Crystal	Space group	Case	Functional	Remark	Result
a-SiO2 surface, OH coverage 4.1 nm⁻²	-	etch step (*O)SiF3 + HF(g) + H2O(g) → *OH + H2O(g) + SiF4(g) (HF breaking the last Si-O back bond, with H2O as the proton's relay; once the site has reacted with 2 HF), at a site where one Si atom starts bonded to F at 1.56, F at 1.57, F at 1.57, O at 1.60 Å, 1.45 nm² cell	r2SCAN+rVV10	one patch of a glass that a learned potential made; one site of one small amorphous model; the saddle covers only a later part of the step; the saddle covers only part of the step; the surface is metastable, as it has a lower form	Si-F separation at the saddle point (bond formed in the reaction) 1.73 Å; O-H distance at the transition state (a bond that the reaction forms, shorter of two) 1.02 Å; O-H distance at the transition state (a bond that the reaction forms, longer of two) 1.54 Å; F-H separation at the saddle point (bond broken in the reaction) 1.52 Å; O-H separation at the saddle point (bond broken in the reaction) 1.04 Å; Si-O separation at the saddle point (bond broken in the reaction) 1.70 Å
O* + NH* → N* + OH* on Mo(111)	-	-	harmonic transition-state theory on optB88-vdW//rev-vdW-DF2	the same calculation in rev-vdW-DF2 missed its lab check on barriers	log10 of the site-normalized forward rate constant in s⁻¹ at unit coverages, 200 °C 7.7; log10 of the site-normalized forward rate constant in s⁻¹ at unit coverages, 300 °C 8.6; log10 of the site-normalized forward rate constant in s⁻¹ at unit coverages, 400 °C 9.3; log10 of the reverse rate coefficient in s⁻¹ per surface site at 300 °C, for unit coverages of the reacting species 10.2
substitutional W on Al sites at the Σ3 (112)[1-10] STGB in CsCl-structured NiAl	-	4.98 solute atoms per nm²	r²SCAN	the solute changed the boundary's structure	minimum W-Ni distance 2.46 Å; minimum W-Al distance 2.60 Å; q_Bader(W solute) -0.01 e; grain boundary expansion relative to the clean boundary, measured along the boundary normal 0.11 Å
H-covered bcc W(100) (8.1 H/nm², random deposition followed by annealing)	-	mean of 2 samples, 161 Å² surface cell	PBEsol + spin-orbit coupling + Boltzmann transport	the same calculation in r2SCAN missed its lab check; the bare face reconstructs in this cell	diffuse scattering fraction 1 - p (0 for specular scattering) 0.742; thickness-normalised excess resistivity Δρ·d for one surface of a thick film 15.00 μΩ cm nm
amorphous In-Ga-Zn-O (In:Ga:Zn = 3:1:1)	-	In atom (bonded to 6 O; 3.74 Å from the defect) at an O vacancy holding one H (charge +1; as H on metal; the missing O was bonded to 2 In and 2 Zn; nearest metals Zn at 2.0 Å, In at 2.1 Å, In at 2.4 Å, Zn at 2.6 Å and Zn at 3.1 Å)	HSE06 on r2SCAN geometries	such values missed their lab check, which had only other elements; a learned potential made the glass	¹¹⁵In NQCC (C_Q) -297 MHz
Cu2O(100) with 5.6 bridging OH per nm² (a model of copper's native oxide)	-	pentakis(dimethylamido)tantalum adsorbed, 1.43 nm² cell	r2SCAN+rVV10	not checked against measurements	molecular adsorption energy (negative if bound) -1.23 eV
orthorhombic lutetium monosilicide (LuSi)	Cmcm	0.2 at.% excess Lu	r2SCAN + dilute-defect thermodynamics	this method missed its lab check on diffusion in compounds; a lower path may exist	effective activation energy for diffusion along c via the Si antisite-vacancy pair at 300 °C (formation + migration) 11.61 eV
ZrO2 in the polar orthorhombic Pca2_1 phase	-	(011) film at +3% biaxial strain	r2SCAN+rVV10	-	average Born effective charge of Zr 5.36 e; average Born effective charge of O -2.68 e